DFT results

Task: estimate the r2SCAN+rVV10 result for SnGeSe2 in P21/c.
Answer: D_calc 5.69 g/cm^3, energy relative to the most stable decomposition products 19 meV/atom and cohesive energy per atom 3.57 eV atom⁻¹

Task: estimate the r2SCAN+rVV10 result for ZnBaSiS4 in Ama2, orthorhombic.
Answer: D_calc 3.46 g/cm^3, energy relative to the most stable decomposition products 10 meV/atom and cohesive energy per atom 4.40 eV atom⁻¹

Task: estimate the r²SCAN result for Be5PtTe6 in P42/mmc.
Answer: D_calc 5.99 g/cm^3, energy relative to the most stable decomposition products 47 meV/atom and cohesive energy per atom 3.62 eV atom⁻¹

Task: estimate the r²SCAN result for Ta3HfGe4As4 in P4mm, tetragonal.
Answer: D_calc 10.50 g/cm^3, energy relative to the most stable decomposition products 33 meV/atom, cohesive energy per atom 5.25 eV atom⁻¹ and electronic density of states at the Fermi level N(EF) 0.23 per eV per atom

Q: What does r2SCAN+U give for WMoO6 in R3?
A: The D_calc is 5.82 g/cm^3 and the energy relative to the most stable decomposition products is 19 meV/atom.

Q: What does r2SCAN+rVV10 give for SnSO4 in P-1, triclinic?
A: The D_calc is 4.24 g/cm^3, the energy relative to the most stable decomposition products is 72 meV/atom and the cohesive energy per atom is 4.49 eV atom⁻¹.
Experimentally, SnSO4 (Pnma) has a density of 4.18 g/cm³ (given as specific gravity).

Q: What does r²SCAN give for WPt3O6 in R-3, rhombohedral?
A: The D_calc is 12.24 g/cm^3, the energy relative to the most stable decomposition products is 253 meV/atom and the cohesive energy per atom is 5.18 eV atom⁻¹.

Task: estimate the r²SCAN result for Zn2CdAs2 in I4_1/acd, tetragonal.
Answer: D_calc 5.92 g/cm^3, energy relative to the most stable decomposition products 24 meV/atom and cohesive energy per atom 2.13 eV atom⁻¹